zinc blende AlAs, Er_{Al}; r2SCAN meta-GGA; Q_Bader(Er), q = 0: 1.71 e
rutile (TiO2), Er_{Ti}; r2SCAN meta-GGA; Q_Bader(Er), q = +1: 2.23 e; Q_Bader(Er), q = -1: 2.21 e
zinc-blende SiC, substitutional erbium on the carbon site; r2SCAN meta-GGA; Q_Bader(Er), q = +4: 1.59 e; Q_Bader(Er), q = +3: 1.51 e; Q_Bader(Er), q = +2: 1.43 e; Q_Bader(Er), q = 0: 1.29 e
romarchite (SnO), substitutional erbium on the tin site; r2SCAN+rVV10; Q_Bader(Er), q = +1: 2.07 e
α-GeTe in R3m, no. 160, erbium substituting for germanium; r2SCAN+rVV10; Q_Bader(Er), q = +1: 1.73 e
tetragonal ZrO2, Er_{Zr}; r2SCAN meta-GGA; Q_Bader(Er), q = -1: 2.22 e
h-BN in P63/mmc, Er on B's site; r2SCAN+rVV10; Q_Bader(Er), q = 0: 1.90 e; Q_Bader(Er), q = -1: 1.83 e
cuprite (Cu2O), substitutional erbium on the copper site; r2SCAN meta-GGA; Q_Bader(Er), q = +2: 2.05 e; Q_Bader(Er), q = +1: 2.03 e; Q_Bader(Er), q = 0: 2.00 e